Computed values

Compound & Case & Functional & Remark & Result \\
\hline
amorphous mixed oxide of indium, gallium and zinc in the atomic proportions 2:1:2 & metal atom (of those within 4 Å) whose 1s level changes most at an O vacancy (charge +2) & r2SCAN & such values missed their lab check; a learned potential made the glass; some sites include a lasting rearrangement of the glass & size of the quadrupole coupling C_Q of ⁶⁷Zn (mean over 5 sites where that is Zn) 20.5 MHz; size of the quadrupole coupling C_Q of ⁶⁷Zn (lowest of 5 sites where that is Zn) 17.6 MHz; size of the quadrupole coupling C_Q of ⁶⁷Zn (highest of 5 sites where that is Zn) 25.8 MHz; scatter (1σ) of the size of the quadrupole coupling C_Q of ⁶⁷Zn (over 5 sites where that is Zn) 3.2 MHz \\
a-InGaZnO$_{4}$ & metal with a share of the trapped electrons at an O vacancy holding one H (charge -1; with two electrons trapped on metals) & r2SCAN & such values missed their lab check; a learned potential made the glass; some sites may ionize in a larger cell; some sites include a lasting rearrangement of the glass; most sites are probably less stable than at charge +1 & size of the quadrupole coupling C_Q of ⁶⁷Zn (mean over the 3 sites where it's bonded to 4 O) 12.0 MHz \\
amorphous Ga-Zn-O with Ga:Zn = 1:2 & metal with a share of the trapped electrons at an O vacancy holding one H (charge -1; with two electrons trapped on metals) & LAK on r²SCAN geometries & such values missed their lab check; a learned potential made the glass; some sites may ionize in a larger cell; some sites include a lasting rearrangement of the glass; most sites are probably less stable than at charge +1 & size of the quadrupole coupling C_Q of ⁶⁷Zn (mean over 6 sites where that is Zn) 23.7 MHz; size of the quadrupole coupling C_Q of ⁶⁷Zn (lowest of 6 sites where that is Zn) 13.8 MHz; size of the quadrupole coupling C_Q of ⁶⁷Zn (highest of 6 sites where that is Zn) 44.7 MHz; scatter (1σ) of the size of the quadrupole coupling C_Q of ⁶⁷Zn (over 6 sites where that is Zn) 11.0 MHz \\
amorphous In-Zn-O with In:Zn = 1:2 & metal with a share of the trapped electrons at interstitial H (charge -1; with two electrons trapped on metals) & HSE06 on r²SCAN geometries & such values missed their lab check; a learned potential made the glass; most sites may ionize in a larger cell; most sites are probably less stable than at charge +1 & size of the quadrupole coupling C_Q of ⁶⁷Zn (mean over 4 sites where that is Zn) 18.5 MHz; size of the quadrupole coupling C_Q of ⁶⁷Zn (lowest of 4 sites where that is Zn) 15.6 MHz; size of the quadrupole coupling C_Q of ⁶⁷Zn (highest of 4 sites where that is Zn) 23.4 MHz; scatter (1σ) of the size of the quadrupole coupling C_Q of ⁶⁷Zn (over 4 sites where that is Zn) 3.5 MHz \\
amorphous Ga-Zn-O with Ga:Zn = 1:5 & metal with a share of the trapped electrons at an O vacancy holding one H (charge -1; with two electrons trapped on metals) & r2SCAN & such values missed their lab check; a learned potential made the glass; some sites may ionize in a larger cell; most sites are probably less stable than at charge +1 & size of the quadrupole coupling C_Q of ⁶⁷Zn (mean over 9 sites where that is Zn) 25.1 MHz; size of the quadrupole coupling C_Q of ⁶⁷Zn (lowest of 9 sites where that is Zn) 9.7 MHz; size of the quadrupole coupling C_Q of ⁶⁷Zn (highest of 9 sites where that is Zn) 46.7 MHz; scatter (1σ) of the size of the quadrupole coupling C_Q of ⁶⁷Zn (over 9 sites where that is Zn) 13.7 MHz \\
amorphous In-Zn oxide (In:Zn = 2:1) & nearest metal to an H on metal at interstitial H (charge -1) & LAK on r²SCAN geometries & such values missed their lab check; a learned potential made the glass; most sites probably have a lower form & size of the quadrupole coupling C_Q of ⁶⁷Zn (mean over 4 sites where that is Zn) 19.9 MHz; size of the quadrupole coupling C_Q of ⁶⁷Zn (lowest of 4 sites where that is Zn) 16.5 MHz; size of the quadrupole coupling C_Q of ⁶⁷Zn (highest of 4 sites where that is Zn) 23.3 MHz; scatter (1σ) of the size of the quadrupole coupling C_Q of ⁶⁷Zn (over 4 sites where that is Zn) 2.8 MHz \\
amorphous mixed oxide of indium, gallium and zinc in the atomic proportions 4:2:3 & metal with a share of the trapped electrons at an O vacancy holding one H (charge -1; with two electrons trapped on metals) & LAK on r²SCAN geometries & such values missed their lab check; a learned potential made the glass; most sites may ionize in a larger cell; most sites are probably less stable than at charge +1 & size of the quadrupole coupling C_Q of ⁶⁷Zn (mean over 4 sites where that is Zn) 17.7 MHz; size of the quadrupole coupling C_Q of ⁶⁷Zn (lowest of 4 sites where that is Zn) 13.2 MHz; size of the quadrupole coupling C_Q of ⁶⁷Zn (highest of 4 sites where that is Zn) 26.5 MHz; scatter (1σ) of the size of the quadrupole coupling C_Q of ⁶⁷Zn (over 4 sites where that is Zn) 6.0 MHz \\
amorphous mixed oxide of indium, gallium and zinc in the atomic proportions 3:1:1 & metal atom (of those within 4 Å) whose 1s level changes most at an O vacancy (charge +2) & LAK on r²SCAN geometries & such values missed their lab check; a learned potential made the glass; some sites include a lasting rearrangement of the glass & size of the quadrupole coupling C_Q of ⁶⁷Zn (mean over 5 sites where that is Zn) 42.4 MHz; size of the quadrupole coupling C_Q of ⁶⁷Zn (lowest of 5 sites where that is Zn) 22.3 MHz; size of the quadrupole coupling C_Q of ⁶⁷Zn (highest of 5 sites where that is Zn) 52.6 MHz; scatter (1σ) of the size of the quadrupole coupling C_Q of ⁶⁷Zn (over 5 sites where that is Zn) 11.9 MHz \\
amorphous In-Zn-O with In:Zn = 1:3 & nearest metal to an H on metal at an O vacancy holding two H (charge 0) & r2SCAN & such values missed their lab check; a learned potential made the glass; some sites include a lasting rearrangement of the glass & size of the quadrupole coupling C_Q of ⁶⁷Zn (mean over 7 sites where that is Zn) 19.7 MHz; size of the quadrupole coupling C_Q of ⁶⁷Zn (lowest of 7 sites where that is Zn) 14.0 MHz; size of the quadrupole coupling C_Q of ⁶⁷Zn (highest of 7 sites where that is Zn) 30.3 MHz; scatter (1σ) of the size of the quadrupole coupling C_Q of ⁶⁷Zn (over 7 sites where that is Zn) 5.2 MHz \\
amorphous In-Zn-O with In:Zn = 1:5 & metal with a share of the trapped electrons at an O vacancy holding one H (charge -1; with two electrons trapped on metals) & r2SCAN & such values missed their lab check; a learned potential made the glass; most sites may ionize in a larger cell; most sites are probably less stable than at charge +1 & size of the quadrupole coupling C_Q of ⁶⁷Zn (mean over 6 sites where that is Zn) 28.6 MHz; size of the quadrupole coupling C_Q of ⁶⁷Zn (lowest of 6 sites where that is Zn) 14.5 MHz; size of the quadrupole coupling C_Q of ⁶⁷Zn (highest of 6 sites where that is Zn) 38.8 MHz; scatter (1σ) of the size of the quadrupole coupling C_Q of ⁶⁷Zn (over 6 sites where that is Zn) 8.8 MHz \\
amorphous mixed oxide of indium, gallium and zinc in the atomic proportions 1:1:2 & nearest metal to an H on metal at an O vacancy holding two H (charge 0) & LAK on r²SCAN geometries & such values missed their lab check; a learned potential made the glass; some sites include a lasting rearrangement of the glass & size of the quadrupole coupling C_Q of ⁶⁷Zn (mean over 4 sites where that is Zn) 19.1 MHz; size of the quadrupole coupling C_Q of ⁶⁷Zn (lowest of 4 sites where that is Zn) 13.1 MHz; size of the quadrupole coupling C_Q of ⁶⁷Zn (highest of 4 sites where that is Zn) 34.0 MHz; scatter (1σ) of the size of the quadrupole coupling C_Q of ⁶⁷Zn (over 4 sites where that is Zn) 10.0 MHz \\
amorphous Ga-Zn-O with Ga:Zn = 1:1 & metal atom (of those within 4 Å) whose 1s level changes most at an O vacancy (charge +2) & LAK on r²SCAN geometries & such values missed their lab check; a learned potential made the glass; some sites include a lasting rearrangement of the glass & size of the quadrupole coupling C_Q of ⁶⁷Zn (mean over 6 sites where that is Zn) 39.3 MHz; size of the quadrupole coupling C_Q of ⁶⁷Zn (lowest of 6 sites where that is Zn) 15.8 MHz; size of the quadrupole coupling C_Q of ⁶⁷Zn (highest of 6 sites where that is Zn) 56.4 MHz; scatter (1σ) of the size of the quadrupole coupling C_Q of ⁶⁷Zn (over 6 sites where that is Zn) 17.1 MHz; size of the quadrupole coupling C_Q of ⁶⁷Zn (mean over the 3 sites where it's bonded to 3 O) 54.1 MHz; size of the quadrupole coupling C_Q of ⁶⁷Zn (mean over the 3 sites where it's bonded to 4 O) 24.5 MHz \\
amorphous In-Zn-O with In:Zn = 1:1 & metal atom (of those within 4 Å) whose 1s level changes most at interstitial H (charge +1) & HSE06 on r²SCAN geometries & such values missed their lab check; a learned potential made the glass; some sites aren't minima in HSE06; some sites include a lasting rearrangement of the glass & size of the quadrupole coupling C_Q of ⁶⁷Zn (mean over 7 sites where that is Zn) 29.0 MHz; size of the quadrupole coupling C_Q of ⁶⁷Zn (lowest of 7 sites where that is Zn) 14.2 MHz; size of the quadrupole coupling C_Q of ⁶⁷Zn (highest of 7 sites where that is Zn) 52.9 MHz; scatter (1σ) of the size of the quadrupole coupling C_Q of ⁶⁷Zn (over 7 sites where that is Zn) 13.1 MHz \\
amorphous mixed oxide of indium, gallium and zinc in the atomic proportions 5:1:3 & nearest metal to an H on metal at interstitial H (charge -1) & LAK on r²SCAN geometries & such values missed their lab check; a learned potential made the glass; some sites include a lasting rearrangement of the glass; most sites probably have a lower form & size of the quadrupole coupling C_Q of ⁶⁷Zn (mean over 7 sites where that is Zn) 19.3 MHz; size of the quadrupole coupling C_Q of ⁶⁷Zn (lowest of 7 sites where that is Zn) 8.5 MHz; size of the quadrupole coupling C_Q of ⁶⁷Zn (highest of 7 sites where that is Zn) 33.2 MHz; scatter (1σ) of the size of the quadrupole coupling C_Q of ⁶⁷Zn (over 7 sites where that is Zn) 8.7 MHz; size of the quadrupole coupling C_Q of ⁶⁷Zn (mean over the 3 sites where it's bonded to 3 O and 1 H) 15.4 MHz; size of the quadrupole coupling C_Q of ⁶⁷Zn (mean over the 4 sites where it's bonded to 4 O and 1 H) 22.2 MHz \\
amorphous mixed oxide of indium, gallium and zinc in the atomic proportions 1:3:2 & nearest metal to an H on metal at an O vacancy holding one H (charge -1; with two electrons trapped on metals) & r2SCAN & such values missed their lab check; a learned potential made the glass; some sites may ionize in a larger cell; some sites aren't minima in HSE06; some sites include a lasting rearrangement of the glass; most sites are probably less stable than at charge +1 & size of the quadrupole coupling C_Q of ⁶⁷Zn (mean over 6 sites where that is Zn) 25.8 MHz; size of the quadrupole coupling C_Q of ⁶⁷Zn (lowest of 6 sites where that is Zn) 11.2 MHz; size of the quadrupole coupling C_Q of ⁶⁷Zn (highest of 6 sites where that is Zn) 39.5 MHz; scatter (1σ) of the size of the quadrupole coupling C_Q of ⁶⁷Zn (over 6 sites where that is Zn) 9.8 MHz \\
amorphous mixed oxide of indium, gallium and zinc in the atomic proportions 1:1:4 & metal atom (of those within 4 Å) whose 1s level changes most at an O vacancy (charge +2) & r2SCAN & such values missed their lab check; a learned potential made the glass; some sites include a lasting rearrangement of the glass & size of the quadrupole coupling C_Q of ⁶⁷Zn (mean over 11 sites where that is Zn) 43.8 MHz; size of the quadrupole coupling C_Q of ⁶⁷Zn (lowest of 11 sites where that is Zn) 19.0 MHz; size of the quadrupole coupling C_Q of ⁶⁷Zn (highest of 11 sites where that is Zn) 54.8 MHz; scatter (1σ) of the size of the quadrupole coupling C_Q of ⁶⁷Zn (over 11 sites where that is Zn) 12.2 MHz; size of the quadrupole coupling C_Q of ⁶⁷Zn (mean over the 7 sites where it's bonded to 3 O) 50.6 MHz; size of the quadrupole coupling C_Q of ⁶⁷Zn (mean over the 4 sites where it's bonded to 4 O) 32.1 MHz \\